Relaxed structures from a DFT study of interstitial Li at the Ga core of the 30° Shockley partial in GaP (F-43m)

They can include metastable forms and reference structures, such as a clean host or a free molecule. Learned potentials proposed many of the starting structures, and made any amorphous part.

The defect in the dipole's cell (Ga288LiP288, charge +2, net moment 1 μB), relaxed in r2SCAN:
577
Lattice="20.6184 -18.908 0.9328 19.5518 18.908 -0.8187 0 0 15.4207" pbc="T T T"
P 12.016 9.04 -0.345
Ga 27.619 9.833 -0.275
P 16.533 5.895 -0.175
Ga 25.433 6.68 -0.195
P 18.739 9.033 -0.157
P 25.41 9.034 -0.2
Ga 14.262 9.812 -0.226
Ga 20.966 9.816 -0.151
P 14.29 12.182 -0.203
P 21.068 2.743 -0.064
Ga 16.596 3.538 -0.11
Ga 23.278 3.536 -0.088
P 23.22 5.891 -0.142
Ga 18.763 6.674 -0.143
P 20.969 12.175 -0.119
Ga 16.534 12.962 -0.129
Ga 23.19 12.96 -0.145
P 23.212 15.319 -0.074
P 16.597 15.327 -0.046
Ga 18.842 16.132 -0.021
P 12.472 -0.442 0.141
Ga 14.627 0.396 0.053
Ga 21.18 0.387 0.05
Ga 25.823 -2.753 0.244
Ga 12.494 -2.808 0.277
P 28.172 -6.671 0.389
P 30.433 -3.436 0.383
Ga 10.316 -6.056 0.45
Ga 30.414 -5.858 0.471
P 10.347 -3.743 0.456
P 8.07 -6.736 0.571
Ga 5.864 -2.79 0.687
Ga 32.744 -2.783 0.839
P 5.906 -0.413 0.822
Ga 3.759 0.424 0.927
P 39.642 -0.407 1.059
Ga 37.448 0.407 1.114
P 32.914 -0.382 1.201
P 4.06 2.772 1.154
Ga 6.331 3.54 1.219
P 6.385 5.903 1.319
Ga 33.196 3.638 1.431
P 33.209 5.973 1.472
Ga 8.64 6.654 1.5
P 9.213 -0.602 1.615
P 10.986 2.695 1.625
P 30.977 2.919 1.627
Ga 28.754 6.738 1.612
P 28.744 9.079 1.632
Ga 10.893 9.846 1.557
Ga 13.213 3.527 1.733
P 13.162 5.889 1.658
P 26.557 5.91 1.726
Ga 15.4 6.672 1.738
P 15.386 9.036 1.716
Ga 24.297 9.815 1.736
P 17.723 2.746 1.841
P 24.399 2.749 1.844
Ga 26.595 3.556 1.779
P 19.882 5.889 1.793
Ga 22.103 6.674 1.785
P 22.078 9.031 1.773
Ga 17.623 9.816 1.768
P 17.639 12.179 1.801
P 24.294 12.171 1.765
Ga 19.871 12.967 1.819
P 28.932 -0.388 1.945
Ga 19.943 3.532 1.852
P 19.92 15.329 1.9
Ga 22.148 16.13 1.882
P 15.651 -0.4 2.034
P 22.324 -0.404 1.979
Ga 11.305 0.372 1.994
Ga 17.861 0.392 1.993
Ga 24.528 0.395 1.951
P 18.017 -16.136 2.115
Ga 20.246 -15.338 2.086
P 20.235 -3.543 2.109
Ga 15.779 -2.757 2.133
Ga 22.456 -2.761 2.115
Ga 30.986 0.661 2.123
P 20.301 -12.979 2.162
Ga 15.878 -12.167 2.217
Ga 22.534 -12.195 2.174
P 15.872 -9.817 2.243
P 22.554 -9.833 2.202
Ga 24.79 -9.055 2.247
Ga 18.095 -9.038 2.202
P 18.07 -6.682 2.187
P 24.783 -6.689 2.222
Ga 20.293 -5.901 2.173
P 13.574 -3.56 2.222
P 26.984 -3.535 2.205
Ga 13.614 -5.918 2.262
Ga 27.018 -5.905 2.293
Ga 9.191 -2.889 2.307
Ga 29.219 -2.736 2.262
P 29.279 -9.87 2.393
Ga 11.419 -9.068 2.37
P 11.405 -6.721 2.398
P 31.533 -6.672 2.441
Ga 6.957 -5.958 2.511
Ga 33.79 -5.943 2.65
P 6.974 -3.608 2.561
Ga 7.214 0.39 2.629
P 33.856 -3.572 2.753
Ga 36.12 -2.784 2.823
P 2.732 -0.409 2.86
Ga 0.538 0.406 2.915
P 36.326 -0.417 3.019
Ga 34.166 0.423 3.133
P 7.499 2.708 3.134
P 34.261 2.787 3.321
Ga 32.101 6.735 3.422
Ga 9.78 3.44 3.478
P 9.774 5.831 3.459
P 29.861 6.028 3.541
P 12.015 9.039 3.511
Ga 29.855 3.714 3.55
Ga 12.012 6.656 3.561
Ga 14.259 9.816 3.632
Ga 27.63 9.84 3.576
P 14.35 2.74 3.703
P 27.711 2.776 3.705
Ga 16.587 3.528 3.749
P 16.527 5.887 3.682
P 23.226 5.894 3.71
Ga 18.759 6.671 3.713
Ga 25.438 6.691 3.659
P 18.74 9.032 3.698
P 25.415 9.044 3.654
Ga 20.968 9.818 3.705
P 14.281 12.187 3.659
P 20.98 12.181 3.736
Ga 16.525 12.964 3.73
Ga 23.205 12.97 3.709
P 21.071 2.745 3.788
Ga 23.279 3.538 3.765
P 16.58 15.329 3.82
P 23.257 15.334 3.779
Ga 18.821 16.129 3.839
P 19.003 -0.402 3.912
P 25.609 -0.407 3.913
Ga 14.475 0.39 3.932
Ga 21.206 0.39 3.895
Ga 27.782 0.412 3.856
P 21.335 -16.137 4.009
Ga 23.576 -15.34 4.021
Ga 19.114 -2.758 4.028
P 12.232 -0.418 4.039
Ga 16.932 -15.33 4.061
P 16.968 -12.972 4.13
P 23.642 -12.98 4.105
Ga 19.195 -12.187 4.098
P 19.203 -9.828 4.126
Ga 21.432 -9.047 4.126
P 21.414 -6.686 4.109
Ga 16.956 -5.904 4.116
Ga 23.645 -5.91 4.135
P 16.902 -3.547 4.057
P 23.591 -3.549 4.063
Ga 12.441 -2.771 4.137
Ga 25.817 -2.761 4.1
Ga 25.886 -12.204 4.17
P 25.916 -9.836 4.188
Ga 14.763 -9.044 4.183
P 14.74 -6.693 4.174
P 28.169 -6.676 4.246
P 12.548 -9.836 4.265
Ga 28.159 -9.058 4.295
Ga 10.261 -5.898 4.314
Ga 30.41 -5.864 4.339
P 10.222 -3.509 4.326
P 30.436 -3.468 4.25
P 8.062 -6.717 4.425
Ga 5.937 -2.79 4.536
P 6.185 -0.423 4.632
Ga 32.712 -2.764 4.662
Ga 3.94 0.397 4.75
P 39.574 -0.409 4.926
P 33.013 -0.412 5.02
Ga 37.382 0.408 4.994
Ga 30.965 0.644 4.977
P 4.09 2.759 5
Ga 6.349 3.528 5.059
P 6.395 5.895 5.163
Ga 33.2 3.633 5.276
P 33.209 5.971 5.331
Ga 8.644 6.654 5.349
P 30.983 2.91 5.429
Ga 10.894 9.847 5.414
P 10.943 2.671 5.505
P 13.15 5.873 5.518
Ga 28.746 6.75 5.491
P 28.741 9.087 5.493
Ga 13.193 3.503 5.598
Ga 26.584 3.563 5.626
P 19.885 5.888 5.647
P 26.55 5.916 5.582
Ga 15.392 6.663 5.594
Ga 22.105 6.672 5.638
P 15.383 9.029 5.569
P 22.077 9.029 5.628
Ga 17.621 9.812 5.622
Ga 24.296 9.811 5.592
P 24.289 12.165 5.625
P 17.728 2.746 5.693
P 24.39 2.75 5.7
Ga 19.948 3.531 5.705
P 17.64 12.177 5.652
Ga 19.872 12.967 5.67
P 19.925 15.33 5.745
Ga 22.154 16.135 5.722
P 15.672 -0.405 5.831
P 22.3 -0.407 5.847
P 29.015 -0.367 5.759
Ga 17.876 0.392 5.814
Ga 24.494 0.394 5.824
Ga 20.234 -15.337 5.946
P 18.002 -16.137 5.978
P 20.295 -12.978 6.019
Ga 22.528 -12.19 6.031
P 18.067 -6.683 6.047
Ga 20.291 -5.903 6.031
P 13.577 -3.565 6.043
P 20.231 -3.545 5.969
Ga 15.78 -2.762 5.973
Ga 22.451 -2.763 5.971
Ga 11.177 0.363 6.044
Ga 15.877 -12.169 6.074
P 15.871 -9.818 6.103
P 22.551 -9.829 6.058
Ga 24.788 -9.052 6.104
Ga 18.094 -9.039 6.06
P 24.784 -6.685 6.077
Ga 13.618 -5.922 6.102
Ga 27.021 -5.899 6.148
P 26.989 -3.527 6.059
Ga 29.227 -2.718 6.104
P 29.281 -9.871 6.246
Ga 11.419 -9.071 6.193
P 11.408 -6.726 6.189
P 31.531 -6.676 6.301
Ga 6.951 -5.97 6.378
Ga 9.159 -2.887 6.376
Ga 33.78 -5.919 6.51
P 6.951 -3.624 6.455
P 33.824 -3.545 6.605
P 2.758 -0.401 6.649
Ga 36.089 -2.77 6.685
Ga 0.556 0.406 6.721
Ga 7.083 0.407 6.683
P 36.245 -0.401 6.904
Ga 34.048 0.443 7.032
P 7.462 2.736 7.011
P 9.156 -0.596 7.062
P 34.234 2.797 7.188
Ga 9.757 3.46 7.347
P 9.766 5.844 7.317
Ga 32.09 6.741 7.28
Ga 29.865 3.622 7.401
P 29.871 5.968 7.386
Ga 12.01 6.659 7.417
P 12.016 9.039 7.366
Ga 27.618 9.835 7.435
P 27.696 2.782 7.549
P 16.534 5.894 7.536
Ga 25.432 6.682 7.519
P 25.409 9.035 7.511
Ga 14.26 9.817 7.483
P 14.286 12.188 7.505
P 14.373 2.741 7.556
P 21.067 2.742 7.647
Ga 16.598 3.538 7.601
Ga 23.277 3.535 7.625
P 23.22 5.891 7.568
Ga 18.764 6.674 7.568
P 18.74 9.033 7.553
Ga 20.966 9.815 7.56
P 20.97 12.175 7.591
Ga 16.53 12.967 7.579
Ga 23.19 12.959 7.565
P 23.212 15.319 7.636
P 25.647 -0.398 7.741
Ga 27.837 0.436 7.653
P 16.59 15.331 7.66
Ga 18.835 16.133 7.687
P 18.968 -0.4 7.776
Ga 14.628 0.396 7.765
Ga 21.179 0.386 7.76
P 21.341 -16.139 7.855
Ga 16.911 -15.334 7.923
Ga 23.583 -15.344 7.865
P 16.886 -3.542 7.914
P 23.593 -3.547 7.916
Ga 19.101 -2.756 7.883
Ga 25.817 -2.754 7.946
P 12.473 -0.442 7.852
P 16.963 -12.975 7.988
P 23.645 -12.984 7.952
Ga 19.19 -12.189 7.956
Ga 25.89 -12.214 8.018
P 19.204 -9.83 7.982
P 25.916 -9.844 8.041
Ga 14.751 -9.042 8.039
Ga 21.432 -9.048 7.983
P 14.725 -6.687 8.032
P 21.416 -6.688 7.964
Ga 16.944 -5.901 7.973
Ga 23.645 -5.908 7.988
Ga 12.495 -2.807 7.988
P 12.528 -9.817 8.122
Ga 28.158 -9.062 8.148
P 28.166 -6.679 8.101
P 30.425 -3.463 8.104
Ga 10.317 -6.056 8.161
Ga 30.404 -5.857 8.192
P 10.347 -3.743 8.166
P 8.07 -6.735 8.281
Ga 5.865 -2.79 8.397
Ga 32.69 -2.717 8.527
P 5.906 -0.413 8.531
Ga 3.758 0.424 8.636
P 39.624 -0.405 8.763
Ga 37.422 0.403 8.819
P 32.863 -0.362 8.92
P 4.06 2.771 8.864
Ga 6.331 3.539 8.929
P 6.385 5.902 9.029
Ga 33.166 3.62 9.148
P 33.203 5.962 9.186
Ga 8.64 6.654 9.211
P 9.214 -0.602 9.326
P 10.986 2.695 9.335
P 30.952 2.903 9.316
Ga 28.752 6.743 9.325
P 28.743 9.083 9.342
Ga 10.894 9.845 9.268
Ga 13.214 3.527 9.443
P 13.162 5.889 9.369
P 26.556 5.91 9.437
Ga 15.4 6.673 9.448
P 15.386 9.037 9.423
Ga 24.298 9.815 9.448
Ga 26.599 3.555 9.494
P 19.884 5.889 9.504
Ga 22.105 6.673 9.497
P 22.079 9.031 9.484
Ga 17.622 9.817 9.477
P 17.638 12.181 9.508
P 24.295 12.171 9.476
Ga 19.87 12.968 9.528
P 28.885 -0.4 9.596
P 17.724 2.746 9.553
P 24.401 2.749 9.556
Ga 19.945 3.531 9.564
P 19.919 15.33 9.606
Ga 22.147 16.13 9.591
P 15.653 -0.4 9.745
P 22.322 -0.405 9.692
Ga 11.306 0.372 9.705
Ga 17.864 0.392 9.705
Ga 24.525 0.393 9.661
P 18.007 -16.141 9.826
Ga 20.237 -15.342 9.796
P 20.232 -3.544 9.819
Ga 15.779 -2.757 9.844
Ga 22.452 -2.762 9.822
P 20.297 -12.983 9.872
Ga 15.869 -12.173 9.929
Ga 22.53 -12.198 9.884
P 22.55 -9.836 9.913
Ga 18.092 -9.04 9.912
P 18.068 -6.684 9.897
P 24.776 -6.694 9.931
Ga 20.291 -5.903 9.883
P 13.574 -3.56 9.932
P 26.968 -3.544 9.912
Ga 29.194 -2.727 9.947
Ga 30.932 0.636 9.87
P 15.87 -9.821 9.954
Ga 24.786 -9.059 9.957
Ga 13.614 -5.917 9.973
Ga 27.01 -5.91 10
Ga 9.191 -2.89 10.018
P 29.279 -9.871 10.102
Ga 11.419 -9.067 10.081
P 11.406 -6.721 10.109
P 31.534 -6.677 10.151
Ga 6.957 -5.959 10.222
P 6.975 -3.609 10.272
Ga 7.213 0.389 10.339
Ga 33.786 -5.926 10.356
P 33.842 -3.556 10.432
Ga 36.11 -2.782 10.53
P 2.728 -0.408 10.566
Ga 0.533 0.405 10.618
P 36.325 -0.42 10.737
Ga 34.142 0.377 10.815
P 7.5 2.708 10.844
P 34.245 2.758 11.032
Ga 32.1 6.735 11.132
Ga 9.78 3.44 11.189
P 9.774 5.831 11.17
P 29.86 6.032 11.25
P 12.016 9.038 11.222
Ga 29.881 3.718 11.257
Ga 12.013 6.656 11.271
Ga 14.259 9.816 11.339
Ga 27.631 9.838 11.29
P 14.35 2.741 11.413
P 27.728 2.774 11.413
P 16.528 5.888 11.391
P 23.228 5.893 11.423
Ga 18.759 6.671 11.423
Ga 25.441 6.689 11.371
P 18.74 9.033 11.407
P 25.416 9.043 11.366
Ga 20.968 9.819 11.414
P 14.283 12.188 11.361
P 20.98 12.181 11.445
Ga 16.527 12.963 11.438
Ga 23.205 12.971 11.419
Ga 27.791 0.404 11.515
P 21.075 2.745 11.501
Ga 16.587 3.528 11.46
Ga 23.284 3.536 11.478
P 16.581 15.327 11.523
P 23.256 15.335 11.488
Ga 18.822 16.129 11.547
P 19.008 -0.401 11.626
P 25.614 -0.405 11.627
Ga 14.475 0.391 11.642
Ga 21.212 0.39 11.611
P 21.333 -16.137 11.717
Ga 23.574 -15.341 11.73
Ga 19.115 -2.758 11.739
P 12.232 -0.418 11.749
Ga 16.909 -15.341 11.771
P 16.963 -12.98 11.84
P 23.641 -12.981 11.815
Ga 19.189 -12.192 11.808
P 19.2 -9.831 11.837
Ga 21.429 -9.049 11.836
P 21.411 -6.689 11.819
Ga 16.956 -5.903 11.827
Ga 23.641 -5.912 11.843
P 23.583 -3.551 11.772
P 16.903 -3.547 11.768
Ga 12.441 -2.771 11.847
Ga 25.805 -2.759 11.798
Ga 25.885 -12.205 11.879
P 25.915 -9.837 11.898
Ga 14.763 -9.043 11.893
P 14.741 -6.692 11.885
P 30.438 -3.458 11.943
P 12.549 -9.836 11.976
Ga 28.159 -9.058 12.003
P 28.169 -6.676 11.952
Ga 10.261 -5.898 12.025
Ga 30.409 -5.857 12.039
P 10.222 -3.509 12.037
P 8.062 -6.718 12.137
Ga 5.936 -2.79 12.246
P 6.183 -0.423 12.341
Ga 30.997 0.672 12.344
Ga 32.734 -2.765 12.36
Ga 3.938 0.397 12.458
P 39.583 -0.409 12.635
Ga 37.394 0.407 12.696
P 4.09 2.759 12.709
P 33.029 -0.418 12.787
Ga 6.349 3.529 12.769
P 6.395 5.896 12.873
Ga 33.19 3.627 12.978
P 33.212 5.966 13.04
P 30.991 2.881 13.135
Ga 8.644 6.655 13.059
Ga 10.895 9.847 13.123
P 10.943 2.671 13.215
P 13.15 5.872 13.228
Ga 28.752 6.743 13.203
P 28.744 9.083 13.208
Ga 13.193 3.503 13.308
Ga 26.598 3.555 13.328
P 26.556 5.911 13.294
Ga 15.392 6.663 13.303
Ga 22.105 6.673 13.348
P 15.383 9.029 13.277
P 22.077 9.029 13.338
Ga 17.621 9.812 13.332
Ga 24.296 9.811 13.303
P 24.289 12.165 13.336
P 17.728 2.747 13.404
P 24.4 2.749 13.414
Ga 19.948 3.532 13.415
P 19.885 5.889 13.357
P 17.64 12.176 13.361
Ga 19.872 12.967 13.38
Ga 22.154 16.136 13.432
P 15.673 -0.405 13.542
P 29.06 -0.346 13.452
Ga 17.876 0.392 13.525
Ga 24.513 0.395 13.542
P 19.926 15.33 13.453
P 22.314 -0.405 13.564
P 18.001 -16.137 13.683
Ga 20.232 -15.337 13.653
P 20.295 -12.978 13.728
Ga 22.527 -12.19 13.74
Ga 20.291 -5.902 13.742
P 20.233 -3.544 13.681
Ga 15.781 -2.762 13.683
Ga 22.453 -2.761 13.684
Ga 15.876 -12.169 13.782
P 15.872 -9.818 13.813
P 22.551 -9.829 13.768
Ga 24.788 -9.053 13.814
Ga 18.094 -9.039 13.77
P 18.068 -6.682 13.758
P 24.782 -6.687 13.787
Ga 13.618 -5.921 13.812
P 13.577 -3.565 13.754
P 26.967 -3.535 13.764
Ga 29.18 -2.721 13.761
Ga 11.176 0.363 13.754
Ga 11.42 -9.071 13.903
P 11.408 -6.726 13.9
Ga 27.02 -5.907 13.853
P 29.281 -9.869 13.955
P 31.536 -6.672 14.003
Ga 6.951 -5.97 14.089
Ga 9.158 -2.887 14.086
Ga 33.79 -5.933 14.218
P 6.95 -3.624 14.165
P 33.843 -3.561 14.308
Ga 36.107 -2.778 14.395
P 2.762 -0.401 14.359
Ga 0.562 0.407 14.431
Ga 7.082 0.408 14.393
P 36.294 -0.411 14.623
Ga 34.124 0.451 14.719
P 7.461 2.736 14.721
Li 31.194 -0.756 14.773
P 9.155 -0.596 14.772
P 34.247 2.802 14.893
P 9.766 5.844 15.027
Ga 32.094 6.742 14.983
Ga 9.757 3.46 15.057
Ga 29.884 3.603 15.088
P 29.88 5.955 15.102
Ga 12.009 6.659 15.127
P 14.373 2.74 15.266
P 27.71 2.782 15.264
Ga 27.875 0.441 15.36
P 18.968 -0.399 15.486
P 25.68 -0.397 15.466
P 21.343 -16.137 15.563
Ga 16.922 -15.329 15.631
Ga 23.585 -15.342 15.574
P 16.886 -3.542 15.625
P 23.598 -3.544 15.629
Ga 19.102 -2.756 15.595
P 16.968 -12.972 15.697
P 23.646 -12.982 15.661
Ga 19.194 -12.187 15.665
Ga 25.892 -12.212 15.728
P 19.206 -9.828 15.693
Ga 14.752 -9.041 15.748
Ga 21.434 -9.045 15.693
P 14.726 -6.686 15.742
P 21.419 -6.685 15.675
Ga 16.945 -5.9 15.683
Ga 23.649 -5.906 15.7
P 12.529 -9.816 15.831
P 25.919 -9.84 15.751
Ga 28.162 -9.058 15.858
